| compound | symmetry | case | method | remark | result |
|---|---|---|---|---|---|
| wurtzite GaN | P63mc | Ca on Ga's site next to a vacancy of Ga, net spin 1 μB at charge -1 and 2 μB at charge -2, in a metastable form at charge -2 | r²SCAN + one-dimensional multiphonon theory with HSE06 coupling | one charge is never the lowest (negative U); the pair isn't bound at some charges; one charge would lose its carrier to a band; from an extrapolated curve; other routes probably dominate; such values missed their lab check badly, and real capture can be far faster | σ_p (direct multiphonon, 300 K, q = -2) 1.6e-22 cm² |
| 4H-SiC | - | N substituting for C complexed with the N interstitial (N_C–N_i), C_h site, net magnetic moment 1 μB at q = +1 and 0 μB at q = 0, not the lowest-energy form but a metastable one at q = +1 | DD-r²SCAN + one-dimensional multiphonon theory with HSE06 coupling | such values missed their lab check badly, and real capture can be far faster | σ_p (direct multiphonon, 300 K, q = 0) 5e-16 cm² |